Simulation summary

According to revPBE, Li<sub>4</sub>AsP<sub>3</sub>Se<sub>8</sub> in Cm, no. 8 (remark: doubtful: it includes the strain energy of another functional's geometry) has a formation energy referenced to the C2/m phases of LiAsSe<sub>2</sub> and LiPSe<sub>2</sub> of 1.335 meV/atom.